Calculated properties

Q: What does PBEsol+DMFT give for delafossite PdCoO₂ (R-3m, no. 166) (+3.6% [11-20]/[0001] shear strain)?
A: The largest screened d-shell local moment in the paramagnetic phase is 0.049 Bohr magnetons, the largest instantaneous d-electron local moment is 1.031 Bohr magnetons and the quasiparticle mass renormalization is 1.220.

Q: What does PET-OMat-S+D3(BJ) (machine-learned potential) give for CoSbS (Pca2₁, no. 29)?
A: The frequency of the highest optical mode at Γ in the computed cell is 366.8 cm⁻¹.